Simulation summary

Compound; Space group; System; Functional; Remark; Result; measured
C6H8Cl6Cu2N4; P-1; -2.4% biaxial strain in the (001) plane, other dimensions held; PBEsol+DMFT; not the ground state; "largest lasting moment of a d shell in the paramagnet 0.039 μB; largest instantaneous moment of a d shell 0.255 μB; mass enhancement of the quasiparticles 1.003"; -
W3Pd2; I4/mmm, tetragonal; -; DFT (PBEsol); -; volume 15 Å³ per atom; -
CrAl; Fd-3m, cubic; +3% biaxial strain parallel to (110), zero out-of-plane strain; evGW0@r2SCAN; -; calculated smallest direct gap 0.988 eV; -
C4H2N2Se4; P2_1/c, monoclinic; under an applied pressure of 4.5 GPa; SG4; -; density of states within about 0.4 eV of the Fermi level 0.290 states/eV per atom; -
SnBr2; Pnma, orthorhombic; uniaxial [001] strain of +3%; r2SCAN+rVV10; -; calculated band gap 2.7 eV; unstrained SnBr2 (Pnma): band gap 3.4 eV
Sr3Ta2TiO9; P-3m1, trigonal; uniaxial [11-20] strain of -0.8%; HSE06 hybrid DFT; -; "density of states within about 0.4 eV of the Fermi level 0.194 states/eV per atom; energy relative to the unstrained cell 0.585 meV/atom; uniaxial stress, positive in tension -1.862 GPa"; -
LuMoO4; C2/c; -; vdW-DF; -; magnetic moment 0.2 μB per atom; -
Nb6AgAu3; Amm2; -; DFT (PBEsol); -; lowest optical phonon at the zone centre (negative if imaginary) 50.46 cm⁻¹; -
GaPbIO6; P312; -; DFT (PBEsol); -; "hole mass (harmonic mean over directions) 0.633 m_e; shear modulus (Hill average) 44.85 GPa; Young's modulus (Hill average) 117.5 GPa; elastic constant C11 210.6 GPa; elastic constant C12 104.4 GPa"; -
K2AlH5; P4/mmm, tetragonal; -; r2SCAN meta-GGA; -; elastic Debye temperature 437.3 K; -
delta-Al3Ni2; P-3m1, trigonal; [1-100], [11-20] shear strain component = +1.5%; r2SCAN meta-GGA; -; "density of states within about 0.2 eV of the Fermi level 0.238 states/eV per atom; energy relative to the unstrained cell 0.833 meV/atom; shear stress 1.349 GPa"; -
C2H4Te2; Pna2_1, orthorhombic; -; rVV10; -; density of states within about 0.4 eV of the Fermi level 0.249 states/eV per atom; -
Ni6ZnCd; P-6m2, hexagonal; -; DFT (PBEsol); -; calculated band gap 0.0 eV; -
ScInPbCl6; P312, trigonal; uniaxial [0001] strain of +1.5%; HSE06 hybrid DFT; -; "lattice constant a 7.106 Å; lattice constant c 6.867 Å; density 3.206 g/cm³; mean distance to the nearest neighbour 2.633 Å; shortest distance from Sc to its first shell of neighbours 2.506 Å; longest distance from Sc to its first shell of neighbours 2.506 Å"; -
TiSn3SSe7; P3m1, trigonal; biaxially strained by +1.5% in the (0001) plane; mBEEF; -; calculated band gap 0.6 eV; -
C6H14N4O4S2; P-1, triclinic; under an applied pressure of 2 GPa; r2SCAN+D4; -; calculated band gap 2.7 eV; -
KNaSe; P4/nmm, tetragonal; -; WC; -; electron effective mass 0.24 electron masses; -
La2Co2PbGe3Si2; Cm, monoclinic; -; HSE06 hybrid DFT; doubtful: it includes the strain energy of another functional's geometry; energy relative to the C2 order -1.276 meV/atom; -
MnFe4; C2/m, monoclinic; -; MACE-MPA-0 (machine-learned potential); -; formation energy 0.0 eV per atom; -
Tl2Pd3Se4; Fmmm, orthorhombic; -; HSE06 hybrid DFT; -; calculated smallest direct gap 0.559 eV; -
LaMnSiN; P4/nmm; -2.4% uniaxial strain along [001]; DFT-LDA; -; volume 15 Å³ per atom; -
TiNiGe half-Heusler; -; -; DFT (PBEsol); -; "elastic constant C44 99.94 GPa; Poisson's ratio (Hill average) 0.263; longitudinal speed of sound in a polycrystal 6.422 km/s; transverse speed of sound in a polycrystal 3.644 km/s; elastic Debye temperature 493.9 K"; -
Ga2Se2Te; I4_1md, tetragonal; biaxially strained by +1.5% in the (001) plane; HSE06 hybrid DFT; doubtful; electron effective mass 0.19 electron masses; -
Fe4CoNi3; P4mm, tetragonal; -; MEAM (force field); -; "elastic constant C44 82.33 GPa; Poisson's ratio (Hill average) 0.353; longitudinal speed of sound in a polycrystal 5.593 km/s; transverse speed of sound in a polycrystal 2.664 km/s; elastic Debye temperature 395.8 K"; -